Simulation summary

Ti2IrGe2 (space group C2/m)
functional: GGA-PBEsol
remark: without LO-TO splitting
highest Γ-point phonon frequency: 280 cm-1

SrPtZn (space group Pnma)
functional: GGA-PBEsol
remark: without LO-TO splitting
highest Γ-point phonon frequency: 173 cm-1

Sc2CuGa2 (space group C2/m)
functional: PET-OMat-S (machine-learned potential)
remark: without LO-TO splitting
highest Γ-point phonon frequency: 247 cm-1

SnSi3C (space group Imm2)
functional: PET-MAD-S 1.6 (machine-learned potential)
remark: without LO-TO splitting
highest Γ-point phonon frequency: 597 cm-1

Ti4FeZn (space group P4/mmm)
functional: MACE-MPA-0 (machine-learned potential)
remark: without LO-TO splitting
highest Γ-point phonon frequency: 291 cm-1

MgSc5N6 (space group C2/m)
functional: PET-OMAD-S (machine-learned potential)
remark: without LO-TO splitting
highest Γ-point phonon frequency: 654 cm-1

SrMgLaIn (space group P4mm)
functional: GGA-PBEsol
remark: without LO-TO splitting
highest Γ-point phonon frequency: 176 cm-1

SrIn2I4 (space group C2/m)
functional: GGA-PBEsol
remark: without LO-TO splitting
highest Γ-point phonon frequency: 132 cm-1